Computed values

When Pt3 W1 in P63/mmc is calculated with r2SCAN, the formation energy is -0.22 eV per atom.
When C3 Fe1 S6 Ta6 in C2/m is calculated with LDA (remark: doubtful: it includes the strain energy of another functional's geometry), the formation energy is -1.04 eV per atom.
We ran MACE-MPA-0 (machine-learned potential) on O9 Ru1 Sr3 Ti1 Zr1 in Amm2 and found that its formation energy is -2.85 eV per atom.
We ran rev-vdW-DF2 on Nb1 Se4 Zr1 in P2/m and found that its formation energy is -1.08 eV per atom.
We ran PBEsol on Cl1 Eu2 H3 in P-3m1 and found that its formation energy is -1.14 eV per atom.
We ran r2SCAN-L on Co1 Cu1 Rh1 Ti1 in F-43m and found that its formation energy is -0.31 eV per atom.
We ran LDA on Al8 Ir1 Ni2 Pt1 W4 in Fmm2 (remark: doubtful: it includes the strain energy of another functional's geometry) and found that its formation energy is -0.33 eV per atom.
We ran r2SCAN-L on Al2 Co3 Ta1 in P4/mmm (remark: doubtful: it includes the strain energy of another functional's geometry) and found that its formation energy is -0.44 eV per atom.
When Na2HF in P4/mmm is calculated with RPA@r2SCAN, the formation energy is -1.64 eV per atom.
When Bi1 Cu1 S1 Si1 in R3m is calculated with MACE-MPA-0+D3(BJ) (machine-learned potential), the formation energy is -0.05 eV per atom.
When WSbBi in C2/m is calculated with HSE06 (remark: doubtful: it includes the strain energy of another functional's geometry), the formation energy is 0.23 eV per atom.
When Zn2InP2 in I4/mmm is calculated with PBEsol, the formation energy is 0.01 eV per atom.